Calculated properties

Within rev-vdW-DF2, BiSbTe2 (space group P3m1) is found to have an energy of formation of -0.12 eV/atom.

Within r2SCANh, NiAlTeO6 (space group Pc) is found to have an energy of formation of -1.73 eV/atom.

Within HSE06 with spin-orbit coupling where it matters, over all directions, SiS2 (space group P21/c) (carriers: electrons) is found to have a mean electron mass of 0.68 m_e.

Measurements on RhSi (P213) find a formation enthalpy of -122.17 kJ/mol. Within r2SCAN, orthorhombic RhSi is found to have an energy of formation of -0.84 eV/atom.

Co3NiSi8 (space group Pm-3m) was studied in r2SCAN, where its resistivity at 300 K of a square wire 8 nm wide in r2SCAN, with any correction for spin-orbit coupling equals 23.3 μΩ cm, its Drude lifetime of the electrons at 300 K in r2SCAN, with any correction for spin-orbit coupling equals 16.4 fs, its phonon-limited resistivity at 77 K by Ziman's formula in r2SCAN, with any correction for spin-orbit coupling equals 0.70 μΩ cm, its plasma energy in r2SCAN, with any correction for spin-orbit coupling equals 5.91 eV, its rise of the phonon-limited resistivity with temperature at 300 K in r2SCAN, with any correction for spin-orbit coupling equals 0.423 % per K and its ratio of the highest to the lowest resistivity by direction in r2SCAN, with any correction for spin-orbit coupling equals 1.00.

Within r2SCAN, NbRhSi (space group Pnma) is found to have a phonon-limited resistivity at 300 K along the best direction in r2SCAN, with any correction for spin-orbit coupling of 42.51 μΩ cm.

Sc5Re2C7 (space group Cmmm) was studied in r2SCAN, where its density equals 6.63 g/cm³, its energy above competing phases equals -82 meV/atom, its cohesive energy equals 6.93 eV/atom and its states at Fermi level equals 0.18 per eV per atom.

CaZrGeO5 (space group P-1) was studied in DD-r2SCANH with spin-orbit coupling, where its computed band gap equals 7.06 eV.

Within r2SCAN+rVV10, Tl5Cd2Te5 (space group C2/m) is found to have a volume of 33.9 Å³/atom.

Ag5InSn (space group P21/m) was studied in r2SCAN, where its shear modulus equals 27 GPa and its Young's modulus equals 73 GPa.

Within r2SCAN, HfNbP (space group P-62m) is found to have a volume of 16.7 Å³/atom.

Within r2SCAN, the (21-30) facet of Zr5Al3C (space group P63/mcm) is found to have a surface energy of 1.86 J/m2.

Within r2SCAN+rVV10, the (110) facet of In4S (space group I4/m) (remark: perhaps lowered by a distortion) is found to have a surface energy of 0.37 J/m2.

Within r2SCAN+U, the (10-1) facet of SrFe2(SeO3)4 (space group P2/m) (remark: may be polar) is found to have a surface energy of 0.60 J/m2.

BiSbTeSe2 (space group R3m) was studied in r2SCAN+rVV10, where its density equals 6.80 g/cm³, its energy above competing phases equals -2 meV/atom and its cohesive energy equals 2.95 eV/atom.

Within r2SCAN, the (103) facet of BeCdSi2Sb4 (space group I-4) (remark: may be polar) is found to have a surface energy of 0.64 J/m2.

Al4SnO7 (space group Pmn21) was studied in r2SCAN, where its computed band gap equals 3.97 eV.

Mg2CdZn2Te5 (space group I-4m2) was studied in a fit to the RPA's screening (on r2SCAN's bands), where its inverse range of the screening equals 1.13 Å⁻¹.

Within r2SCAN, Na2UTeO7 (space group Ama2) is found to have a density of 5.89 g/cm³, an energy above competing phases of -46 meV/atom and a cohesive energy of 4.96 eV/atom.

HfOS (space group P213) was studied in HSE06, where its complexity factor of the electrons in HSE06 equals 3.3, its electron mass in HSE06, in the lightest direction equals 1.23 mₑ, its electron mass in HSE06, in the heaviest direction equals 1.23 mₑ, its least vertical distance from the electrons' band to the next, near its edge, in HSE06 equals 0.04 eV, its assured complexity factor of the electrons in HSE06 equals 3.3 and its assured density-of-states mass of the electrons in HSE06 equals 2.75 mₑ.

Within r2SCAN, In10SnS14 (space group Pm) is found to have a net moment of 0.00 μB/atom.

elpasolite Cs2NaTmCl6 was studied in r2SCAN (remark: 4f moments left out), where its net moment equals 0.00 μB/atom.

The (102) surface of ScNi4P3 (space group P4/mmm) (no spin) was studied in r2SCAN, where its surface energy equals 1.15 J/m2.

Within HSE06, Ti3GeO8 (space group P2/m) (temperature: 300, grain: 20) is found to have a lattice thermal conductivity in its best direction at 300 K by the Boltzmann equation in HSE06 of 8.32 W/(m K), a mean lattice thermal conductivity with one isotope of each element at 300 K by the Boltzmann equation in HSE06 of 5.65 W/(m K), a share of the heat-carrying phonons' scattering that is by four-phonon collisions at 300 K by the Boltzmann equation in HSE06 of 17.3 %, a free path beyond which half of the heat is carried at 300 K by the Boltzmann equation in HSE06 of 6.5 nm, a lattice thermal conductivity along a at 300 K by the Boltzmann equation in HSE06 of 3.94 W/(m K) and a lattice thermal conductivity along b at 300 K by the Boltzmann equation in HSE06 of 8.32 W/(m K).